Computed values

When PbSi (F-43m) is calculated with MS2 (remark: without LO-TO splitting), the highest-frequency Γ mode without LO–TO splitting is 296 cm^-1.
We ran LDA+U on rhombohedral manganese orthotellurate (#148) (-2.25% (11-20) biaxial strain, out-of-plane dimension fixed) (remark: not the ground state) and found that its magnetic moment per atom is 1.50 μB/atom.
We ran r2SCAN meta-GGA on monoclinic HfTiNbVN4 (#10) (remark: doubtful) and found that its density of states N(E) averaged over approximately E_F ± 0.2 eV is 0.314 states/eV per atom, its spin polarisation of the electronic states near the Fermi level is -11.85 % and its maximum spin magnetic moment on a single atom is 1.886 Bohr magnetons.
When hexagonal MnRh3B2C2 (#187) is calculated with DFT-LDA, the lattice parameter a is 3.170 angstrom, the unit-cell edge length c is 8.536 angstrom, the theoretical density is 9.146 g/cc and the nearest-neighbor distance averaged over all atoms is 1.968 angstrom.